Computed values

Q: What does DFT (r2SCAN) give for Ga$_{3}$Li$_{2}$SbO$_{8}$ (No. 212)?
A: The formation energy is -2.04 eV atom⁻¹.

Task: estimate the hybrid DFT (HSE06) result for NdRbS$_{2}$ (No. 166) (remark: 4f levels left out).
Answer: theoretical minimum vertical gap between the valence and conduction bands 3.62 eV

Q: What does r2SCAN+rVV10 give for the Tl$_{3}$GeTe$_{3}$(1$\bar{1}$1) surface (No. 2)?
A: The surface energy per unit area is 0.33 J/m^2.

Task: estimate the DFT (r2SCAN) result for Al$_{6}$In$_{17}$YO$_{36}$ (No. 1).
Answer: total magnetic moment per atom 0.00 μ_B/atom

Task: estimate the an optimally tuned hybrid (PBE-based) result for TaYSr$_{2}$O$_{6}$ (No. 87).
Answer: tuned fraction of short-range exact exchange 26.1 % and spatial spread of the Wannier orbital on which the hybrid functional is tuned 1.27 Å²

Q: What does RPBE give for the Co$_{4}$Fe$_{5}$Ge(100) surface (No. 12)?
A: The H adsorption energy (RPBE) is -0.39 eV, the DFT-RPBE CH$_{3}$ adsorption energy is 0.51 eV and the RPBE ΔΔE_ads (H − CH$_{3}$) is -0.89 eV.

Task: estimate the r2SCAN+U result for MnK$_{4}$O$_{4}$ (No. 2).
Answer: O vacancy formation energy E$_{vac}$ at the surface 3.32 eV

Task: estimate the r2SCAN+rVV10 result for Cu$_{2}$CeNa$_{2}$Te$_{4}$ (No. 12).
Answer: volumetric mass density 5.57 g/cm^3, energy relative to competing phases 36 meV atom⁻¹, energy of cohesion 3.65 eV atom⁻¹ and density of states at the Fermi energy 0.47 per eV per atom

Task: estimate the r2SCAN+U+rVV10 result for Na3MoCl6 (P-31c).
Answer: formation energy -1.78 eV atom⁻¹

Task: estimate the a search for hops corrected in HSE06 (with a learned potential, which alone relaxed some or all structures) result for thortveitite-type Y$_{2}$Si$_{2}$O$_{7}$.
Answer: HSE06 migration barrier of interstitial Cu along the lowest-energy path 0.432 eV

Q: What does DFT (r2SCAN) give for SnZnAsP (No. 9)?
A: The shear modulus G is 40 GPa and the E-modulus is 99 GPa.

Q: What does DFT (r2SCAN) give for HfCu$_{2}$Ge (No. 194)?
A: The atomic volume is 14.9 Å³ per atom.